1. orthorhombic Ni6CuIn3Au2 [Pmm2]: DFT (PBEsol) energy of formation 0.01 eV per atom
2. WMoS3Te [P3m1], Bi substituting for Te, 1 in 4: PBE+D3(BJ) calculated widest gap near the Fermi level 0.302 eV, calculated gap between filled and empty levels 0.000 eV
3. hexagonal ZrNbN2 [P-6m2], (11-20)-oriented surface, film thickness 6.1 Å: PET-OMat-S (machine-learned potential) surface energy 2.10 J/m²
4. cubic Mn4N [Pm-3m], O replacing N, doped with 25% oxygen: DFT (PBEsol) (remark: doubtful) density of states within about 0.4 eV of the Fermi level 0.995 states/eV per atom, spin polarisation near the Fermi level 33.27 %, net spin moment of the cell 6.867 μB, largest spin moment on one atom 2.989 μB